(01-15) C4 Ti1 W3 surface in R3m
functional: r²SCAN
surface formation energy: 3.4 J m⁻²

(110) In2 Na3 O12 P3 surface in C2/c
functional: r²SCAN
surface formation energy: 0.7 J m⁻²

(310) Al2 B1 Re3 surface in P4_132
functional: r²SCAN
surface formation energy: 2.0 J m⁻²

D022 TaAl3 in I4/mmm, (001) surface
functional: r²SCAN
surface formation energy: 2.2 J m⁻²

(001) As4 C6 Zr9 surface in C2/m
functional: r²SCAN
surface formation energy: 0.0 J m⁻²

(001) O2 Rh1 surface in Pnma
functional: r2SCAN+rVV10
surface formation energy: 1.2 J m⁻²

Ti9O2N8 in P-1, (2-10) surface
functional: r²SCAN
surface formation energy: 1.5 J m⁻²

(001) Ba1 Ga2 Nb2 O12 Sr3 surface in P4/nmm, alternative termination
functional: r²SCAN
surface formation energy: 1.3 J m⁻²

(102) Ac2 Ag1 Li1 O4 surface in P-1
functional: r²SCAN
surface formation energy: 0.7 J m⁻²

(11-22) Mo1 N3 Ti1 V1 surface in P-6
functional: r²SCAN
surface formation energy: 2.3 J m⁻²

(100) Ag1 Ga7 Gd8 O24 surface in P2_1/c
functional: r²SCAN
surface formation energy: 1.3 J m⁻²

(210) Be2 Ge1 N4 Si1 surface in Pc
functional: r²SCAN
surface formation energy: 2.3 J m⁻²

(11-20) Ge1 Na4 P4 Sn3 surface in P3m1
functional: r2SCAN+rVV10
surface formation energy: 0.8 J m⁻²

(211) Ca5 Ga19 Si1 surface in I4
functional: r²SCAN
surface formation energy: 0.7 J m⁻²

(10-12) N9 Ta7 surface in P321
functional: r²SCAN
surface formation energy: 1.9 J m⁻²

(130) C9 Mo2 Nb9 surface in P-1
functional: r²SCAN
surface formation energy: 1.8 J m⁻²

W3Al2Si4 in C2, (131) surface
functional: r²SCAN
surface formation energy: 2.2 J m⁻²

Mo3Se4 in R-3, (10-11) surface
functional: r²SCAN
surface formation energy: 0.3 J m⁻²

(311) Cu4 Zn1 Zr1 surface in F-43m
functional: r²SCAN
surface formation energy: 1.9 J m⁻²

(0001) C1 Nb1 Ta1 surface in P3m1
functional: r²SCAN
surface formation energy: 2.9 J m⁻²

B4AsP3 in Pmn21, (120) surface
functional: r2SCAN+rVV10
surface formation energy: 1.8 J m⁻²

(101) Ge1 Ni4 Si1 surface in P2_1/m, non-spin-polarized
functional: r²SCAN
surface formation energy: 1.7 J m⁻²

(110) Pd2 Ta1 surface in Cmcm
functional: r²SCAN
surface formation energy: 2.2 J m⁻²

(011) Lu8 O11 surface in Cc
functional: GGA-PBEsol
surface formation energy: 1.0 J m⁻²

(032) Hg2 S1 Se3 Zn2 surface in Pc
functional: r2SCAN+rVV10
surface formation energy: 0.4 J m⁻²

(100) Pd2 Pt1 Ti2 surface in Cmcm
functional: r²SCAN
surface formation energy: 2.1 J m⁻²

Sc2FeRu2Al in Cmcm, (112) surface
functional: r²SCAN
surface formation energy: 2.0 J m⁻²

(101) Al3 Mg1 N5 Sn1 surface in P2_1
functional: r²SCAN
remark: may be polar
surface formation energy: 2.0 J m⁻²

Cd2Si2AsP3 in C2, (101) surface
functional: r²SCAN
surface formation energy: 0.8 J m⁻²

(20-1) Ra3 Se1 Si3 Sn1 surface in C2/m
functional: r2SCAN+rVV10
surface formation energy: 0.6 J m⁻²

Ag4Co3ReTe16 in P-1, (120) surface
functional: r2SCAN+rVV10
surface formation energy: 0.6 J m⁻²

(100) Ca7 Nb2 O12 surface in P2/c
functional: r²SCAN
surface formation energy: 0.9 J m⁻²